With r²SCAN+rVV10, we obtain for the rocksalt lead telluride(001) surface [Fm-3m] (slab thickness = 16.4 Å) a theoretical lowest direct band-gap energy E_dir of 1.146 eV. As measured, bulk PbTe (rocksalt, Fm-3m) has a smallest direct gap of 0.32 eV (300 K).

With HSE06, we obtain for an ultrathin sheet of rhombohedral GeSb2STe3 [R3m] (1 layer thick) a theoretical band gap Eg of 0.35 eV.